Computed values

SevenNet-0 (machine-learned potential) predicts that neutral antisite Ta on the Nb sublattice (TaNb) in TaNbCN (R3m, No. 160) (supercell size: 28 atoms, reference: pure elements) has a defect formation enthalpy ΔH<sub>f</sub> of -0.19 eV.
PW91 predicts that a neutral Y-site vacancy (VY) in hexagonal yttrium disilicide (yttrium-rich, 24 atoms/cell) (remark: doubtful: it includes the strain energy of another functional's geometry) has a defect formation enthalpy ΔH<sub>f</sub> of 3.05 eV.
r2SCAN predicts that a neutral P-site vacancy (VP) (site 2 of 6) in In<sub>4</sub>Ga<sub>3</sub>P<sub>6</sub>As (Cm, No. 8) (supercell size: 28 atoms, reference: pure elements) has a defect formation enthalpy ΔH<sub>f</sub> of 3.23 eV.
PBE predicts that a neutral Ge-site vacancy (VGe) (10-fold site) in orthorhombic molybdenum digermanide (molybdenum-rich, 24 atoms/cell) has a defect formation enthalpy ΔH<sub>f</sub> of 3.03 eV.
PBE gives a neutral Te-site vacancy (VTe) in moncheite (platinum ditelluride) (platinum-rich, 27 atoms/cell) a defect formation enthalpy ΔH<sub>f</sub> of 0.82 eV.
LDA predicts that a neutral interstitial H atom (H<sub>i</sub>) in Cu<sub>2</sub>GaAlO<sub>4</sub> (C2/m, No. 12) (biaxially strained by +2.4% in the (10-10) plane, supercell of 32 atoms, pure-element chemical potentials) (remark: doubtful: it includes the strain energy of another functional's geometry) has a defect formation enthalpy ΔH<sub>f</sub> of 0.29 eV.
LDA predicts that the neutral Te vacancy in ordered NaAgSe$_{0.25}$S$_{0.25}$Te$_{0.5}$ (No. 107) (24-atom cell, from the pure elements) (remark: doubtful: it includes the strain energy of another functional's geometry) has a defect formation enthalpy ΔH<sub>f</sub> of 2.15 eV.
PBEsol predicts that a neutral Ga-site vacancy (VGa) in zincblende gallium(III) arsenide (arsenic-rich, 32 atoms/cell) has a defect formation enthalpy ΔH<sub>f</sub> of 2.75 eV.
PBE predicts that a neutral Hg-site vacancy (VHg) in CdHgAsI (R3m, No. 160) (supercell size: 28 atoms, reference: pure elements) has a defect formation enthalpy ΔH<sub>f</sub> of 0.85 eV.
PET-OMat-S (machine-learned potential) predicts that a neutral Sn-site vacancy (VSn) (site 2 of 2) in tin(IV) nitride (Sn<sub>3</sub>N<sub>4</sub>) (P31c, No. 159) (nitrogen-rich, 28 atoms/cell) has a defect formation enthalpy ΔH<sub>f</sub> of 8.57 eV.
SevenNet-l3i5 (machine-learned potential) gives a neutral O vacancy (next to 2 Sc) in Ba2ScTaO6 (P4/mmm) (30-atom cell, from the pure elements) a defect formation enthalpy ΔH<sub>f</sub> of 5.28 eV.
MACE-MPA-0 (machine-learned potential) predicts that a neutral Cd-site vacancy (VCd) (site 6 of 6) in Cd<sub>6</sub>S<sub>5</sub>Se (P3m1, No. 156) (supercell size: 36 atoms, reference: pure elements) has a defect formation enthalpy ΔH<sub>f</sub> of 2.65 eV.